Computed values

Calculations on the band of the umbrella of CH3 bonded to Al (one mode per cell) at the reacting site after the step AlMe2(OiPr) → AlMe(OiPr)* + Me* on clean Mo(110) surface (1.1 nm² supercell) with r2SCAN+rVV10 (remark: not checked against measurements; the product may have lower forms) yield an infrared intensity per cell for polarization perpendicular to the surface of 6.8 km/mol.
With PBEsol ΔSCF on r2SCAN+rVV10 geometries, we obtain for a Cl atom (in C2H6ClSi; bonded to Si, and to Si of the surface) of reacted SiMe3Cl (split into C2H6ClSi (on C and Si) and CH3 (on Si)) on bare 4H-SiC(11-20) (surface coverage 0.93 nm⁻²) (remark: its lab check passed, but had no case like this; other products may be lower) a Cl 2p3/2 binding energy (referenced to the vacuum level of the adsorbate-free surface, calibrated to one measured line) of 205.79 eV.
Calculations on interstitial H near the a-La₂O₃/a-HfO₂ interface (1.2 Å from interface 1 in a-La₂O₃, bonded to 1 O for q = +1 and to 3 La for q = -1) with hybrid DFT (HSE06) (remark: one site in one model; a metastable level; includes a wider rearrangement of the stack; the H stays a proton, with its electrons on the stack's own atoms; not converged with the cell's size; this method missed its lab check; includes rebonding) yield a vertical charge transition level above the VBM of amorphous La₂O₃ (charge 0 → +1) of 2.65 eV, a Franck-Condon shift in the final state of the 0 → +1 charge transition of 1.46 eV and a ΔQ between the relaxed geometries of charge states +1 and 0 of 25.4 amu^½ Å.
Calculations on an extra Ta atom in amorphous Si2N2O (charge 0, mean over cells) with HSE06 on r2SCAN geometries (remark: not checked against measurements; a learned potential made the glass; a lower path may be missing; a saddle is unconfirmed; the guest binds to a flaw of the glass in some cells) yield an activation barrier for moving 10 Å from the ground-state site of 5.40 eV.
With HSE06 on r2SCAN geometries, we obtain for an O atom (neighbours In at 2.04 Å (which has 4 O), In at 2.12 Å (5 O), In at 2.15 Å (5 O); 2.58 Å from the defect) at an O vacancy (charge +2; the missing O was bonded to 3 In; nearest metals In at 2.4 Å, In at 2.5 Å, In at 3.0 Å, Zn at 3.1 Å and In at 3.2 Å) in non-crystalline In–Ga–Zn oxide with [In]:[Ga]:[Zn] = 3:1:1 (remark: such values missed their lab check; a learned potential made the glass) an oxygen-17 quadrupolar coupling C_Q of 5.78 MHz and an electric-field-gradient (EFG) asymmetry η of 0.10.
With r2SCAN molecular dynamics, we obtain for the recoil ejection of SiO from the surface of Si₀.₅Ge₀.₅(100)-(2×1) with one H on each dimer atom, then O added at 6.5 per nm² (kick along the outward normal to the group SiO as a whole with ligands that it shared with its neighbours, which has 2 Si-Si, 1 Si-Ge and 1 O-Si bonds to the surface and whose Si lies 3.56 Å below the highest atom, 1.22 nm² cell at 0 K, one trajectory after a recoil of 11.18 eV) a peak restoring force F_max on SiO of 6.12 eV/Å, a SiO rise at max. force of 0.87 Å, a polar emission angle of SiO on clearing the surface of 8 deg, a lateral center-of-mass kinetic energy of SiO upon detachment from the surface of 0.02 eV, an internal (rotational + vibrational) kinetic energy of the ejected SiO as it comes clear of 0.07 eV and a substrate kinetic energy as SiO escapes from the surface of 2.04 eV.
With DFT (r2SCAN), we obtain for an In atom (bonded to 5 O; 3.54 Å from the defect) at an O vacancy holding one H (charge -1; as H on metal; the missing O was bonded to 1 In and 2 Ga; nearest metals Ga at 1.7 Å, In at 2.0 Å, Ga at 3.0 Å, Ga at 3.5 Å and Ga at 3.5 Å) in amorphous indium gallium oxide with an atomic In:Ga ratio of 1:1 (remark: not checked against measurements; a learned potential made the glass; it may ionize in a larger cell; metals trap two of the electrons, and in HSE06 such forms are almost never as stable as charge +1; includes a lasting rearrangement of the glass; without the cell's charged background, about 0.2 eV higher per unit of positive charge; with the core hole its sign may differ) a ΔE_B(In 1s, initial state) with respect to the pristine-film In average of -0.15 eV and an In 1s binding energy shift in the initial-state approximation, relative to the same atom without the defect of -0.08 eV.
With r2SCAN on HSE06 geometries, we obtain for Ga on Al's site next to S on N's site in wurtzite AlN in P63mc (charge 0, spin 1/2, about Cs symmetry, nucleus: S with 3 Al at 2.21 to 2.25 Å and 1 Ga at 2.36 Å, part of the defect, 2.36 Å from the atom with the most spin) (remark: the isotropic part lacks core polarization) an A_iso(³³S) of -2.91 MHz and an anisotropic ³³S hyperfine parameter b (A∥ = a + 2b) of -0.24 MHz.
Calculations on the reaction La-O + H2 → La-H + H-O of one molecule with one La-O bond in glassy La₂Si₂O₇ (for one 2.43 Å bond chosen as representative, with 8 O around the La under attack and 1 Si plus 2 La around the leaving O, at 108° and 157° to the bond) with r2SCAN+rVV10 (remark: this method missed its lab check on reaction energies; a learned potential made the glass; other bonds change too; the search is unsure in glasses with a metal; the attacked bond doesn't fully break) yield a Gibbs free energy of reaction at 25 °C with each gas at 1 bar of 2.19 eV, a Gibbs free energy of reaction at 400 °C with each gas at 1 bar of 2.69 eV and a Gibbs free energy of reaction at 900 °C with each gas at 1 bar of 3.37 eV.
With ωB97X-D3(BJ), we obtain for the post-abstraction complex for Al(CH₃)₂Cl + NH₂ → Al(CH₂)(CH₃)Cl + NH₃ (gas phase) (in the doublet electronic state) an entropy with respect to the infinitely separated reactants (298 K, 1 bar) of -135.9 J/(mol K), an aluminum–nitrogen interatomic distance for the additional bond joining the reactants of 2.05 Å, a Mayer bond index of the additional Al–N bond joining the two reactants of 0.52, a Hirshfeld partial charge summed over the first reactant's atoms of -0.15 e and a summed atomic spin populations Σρ_spin of the reactant 1 fragment of 0.98.
Calculations on an extra W atom in hydrogenated amorphous silicon carbonitride (SiCN:H) with 21% H (charge 0, mean over cells' lowest sites) with DFT (r2SCAN) (remark: this method missed its lab check; the glass is a bond-switching model; the guest binds to a flaw of the glass in some cells) yield a shortest W–X distance (X = any atom) of 1.82 Å.
With optB86b-vdW on r2SCAN geometries, we obtain for iridium diffusion via vacancies in titanium disilicide (TiSi₂) in Cmcm (on the Ti site, paired with a V_Ti, axes a < c < b) (remark: not checked against measurements; activation energies built on it missed their lab check) an E_m along [100] of 3.91 eV, an upper-bound migration barrier for diffusion in the (010) plane of 4.44 eV, an E_m (3D), upper bound of 5.98 eV and a highest saddle-point energy for solute jumps, relative to the most stable solute–vacancy pair of 3.91 eV.